A platinum atom occupying a palladium lattice site in L21 ScPd₂In (1 in every 16 substituted) was studied in optB88-vdW (remark: doubtful: it includes the strain energy of another functional's geometry), where its ΔE_sub equals -0.33 eV.

the Ag₅Al₂(110) surface (I4/mmm) (slab thickness = 10.8 Å) was studied in r²SCAN, where its surface energy per unit area equals 1.02 J m⁻².

Ca6La3AlGa2N3 (C2/m) was studied in PBEsol, where its ΔE_f equals -0.73 eV atom⁻¹.

C substituting for Ge (site 2 of 6) in Sn3Ge6Si (Cm) (1 in 18) was studied in HSE06, where its ΔE_sub equals 2.62 eV.

Within optB86b-vdW, the SrSiO₃(010) surface (Pna2₁) (slab thickness = 5.6 Å) is found to have a CBM depth below vacuum of 2.01 eV.

A neutral vacancy on the phosphorus sublattice in CsRbAuP (P2₁/m) (supercell size: 32 atoms) was studied in r²SCAN (remark: doubtful: the moment doesn't fit the electron count, so bands are partly filled on this k-mesh), where its calculated largest gap near E_F equals 0.761 eV and its calculated energy of the lowest unoccupied state relative to the highest occupied state equals 0.000 eV.

A neutral I vacancy (site 2 of 2) in Sr4GeSeI2 (P2/m) (32-atom cell) was studied in LDA (remark: doubtful: the moment doesn't fit the electron count, so bands are partly filled on this k-mesh), where its calculated energy of the lowest unoccupied state relative to the highest occupied state equals 0.000 eV.

Within HSE06, the (10-10) surface of MnFeSi (P-62m) (5.5 Å film) is found to have a density of states within about 0.2 eV of the Fermi energy of 0.235 states/eV per atom, a spin polarisation near the Fermi level of 27.77 % and a maximum site-projected spin moment of 3.829 μ_B.

A manganese atom occupying an indium lattice site in TlSe-type In₀.₅Ga₀.₅Te (1 in every 8 substituted) was studied in r²SCAN (remark: doubtful: the cell's symmetry or starting geometry may have kept it from a lower structure), where its ΔE_sub equals 1.27 eV.

A neutral vacancy on the cobalt sublattice in Co₃GaAl₃ (R3̄m) (supercell size: 28 atoms) was studied in PBEsol, where its density of states within about 0.4 eV of the Fermi energy equals 0.501 states/eV per atom, its spin polarisation near the Fermi level equals 5.89 %, its M_tot per cell equals 1.69 μ_B and its maximum site-projected spin moment equals 0.257 μ_B.

Within PBEsol, a neutral O vacancy (6-fold site) in Sr2NiTaO6 (I4/m) (40-atom cell, from the pure elements) (remark: doubtful) is found to have a formation energy of 2.73 eV.

Within r²SCAN, the Ta₃Mo₂Fe(101) surface (P4/mmm) (slab thickness = 9.0 Å) is found to have a workfunction of 3.67 eV.

the TlSe-type KInS₂(100) surface (slab thickness = 15.4 Å) was studied in r2SCAN+SOC, where its CBM depth below vacuum equals 3.48 eV.

The (100) surface of Tb2Pd2In (P4/mbm) (3.8 Å film) was studied in PBEsol, where its mean nearest-neighbor separation equals 2.696 angstrom, its vertical distance between the film's topmost and bottommost nuclei equals 2.659 angstrom and its minimum interatomic distance equals 2.672 angstrom.

Within PBEsol, a neutral Ni-on-Cu antisite in TiNi2Cu (P4/mmm) (32-atom cell, from the pure elements) is found to have a formation energy of -0.11 eV.

Within PET-OMat-S (machine-learned potential), the Pt₄Ni₄Ga(100) surface (I4/mmm) (slab thickness = 7.8 Å) is found to have a surface energy per unit area of 2.18 J m⁻².

Within BEEF-vdW, a nickel atom occupying a copper lattice site in CoCu₂Al₄ (C2/m) (1 in every 10 substituted) is found to have a density of states within about 0.4 eV of the Fermi energy of 0.545 states/eV per atom.

La₂Au₄Al₃Si (P4̄m2) was studied in r2SCAN+D3(BJ)-ATM+SOC, where its density of states within about 0.4 eV of the Fermi energy equals 0.461 states/eV per atom.

Fe₃Nb₃SO₁₁ (P1) (far configuration) was studied in PBEsol (remark: not the ground state), where its a equals 7.949 angstrom, its cell length b equals 8.102 angstrom, its c equals 8.461 angstrom and its closest separation of the S atom pair equals 3.808 angstrom.

CuAuAg₇ (P312) was studied in PBEsol, where its aggregate compressional wave velocity V_P equals 3.864 km/s, its polycrystalline transverse sound velocity equals 1.694 km/s and its elastic Debye temperature θ_D equals 225.3 K.

An yttrium atom occupying a barium lattice site in KBa₄Bi₃O (Fmmm) (1 in every 16 substituted) was studied in HSE06 (remark: doubtful: a missing or small moment may come from starting with too little spin, or none), where its ΔE_sub equals 0.50 eV.

Li₄Sr₂AsPH₂ (Amm2) was studied in DD-RSH-CAM, where its calculated band-gap energy equals 2.21 eV.

Within HSE06, the RbSrSb(100) surface (P4/nmm) (slab thickness = 5.6 Å) is found to have a surface energy per unit area of 0.31 J m⁻².

Cs4CuAg3O4 (Fmm2) was studied in MACE-MPA-0 (machine-learned potential), where its volume per atom equals 27.6 A^3/atom.

An antimony atom occupying an arsenic lattice site (site 1 of 3) in CuGe₃As₄ (Pmn2₁) (1 in every 16 substituted) was studied in PET-MAD-S 1.6 (machine-learned potential) (remark: doubtful: it relaxed to a cell whose proportions differ from the given one's by over 8%), where its ΔE_sub equals 0.32 eV.

Within r²SCAN, Sc10Ge3Te3 (P-62m) is found to have a density of states within about 0.4 eV of the Fermi energy of 0.748 states/eV per atom.

the Ti₄NbRu₅(110) surface (P4/mmm) (slab thickness = 4.3 Å) was studied in r²SCAN, where its surface energy per unit area equals 2.48 J m⁻².

Within vdW-DF3-opt1, the Ca₂Nb₂O₇(110) surface (C2/m) (slab thickness = 16.4 Å) (remark: doubtful: it includes the strain energy of another functional's geometry) is found to have a surface energy per unit area of 0.88 J m⁻².

Zr₂GaN (R3m) was studied in r²SCAN, where its a equals 3.251 angstrom and its c equals 21.17 angstrom.

Within PBEsol, a niobium atom occupying a tungsten lattice site in TaWGeSi₃ (P4mm) (1 in every 4 substituted) is found to have a ΔE_sub of -0.66 eV.

ZnHgV₂O₇ (C2) was studied in HSE06 (remark: doubtful: it includes the strain energy of another functional's geometry), where its energy of mixing ΔE_mix (reference states: Zn₂V₂O₇ and Hg₂V₂O₇, both in space group C2/m) equals -3.475 meV atom⁻¹.

Within HSE06, La2AgSi (P21/m) (remark: doubtful: it includes the strain energy of another functional's geometry) is found to have a ΔE_f of -0.51 eV atom⁻¹.